DFT results

1. hexagonal La₂O₃, Hf–vacancy complex (HfLa–VLa), charge -1, spin 1/2, about C1 symmetry, nucleus: La with 7 O at 2.35 to 2.77 Å, 2.5 Å from the atom with the most spin: DD-PBE0 on HSE06 geometries (remark: this charge is never the stable one; not fully relaxed; the isotropic part lacks core polarization) isotropic hyperfine constant a_iso of ¹³⁹La 36.8 MHz, ¹³⁹La dipolar hyperfine term A_dip (A∥ = A_iso + 2A_dip) 17.0 MHz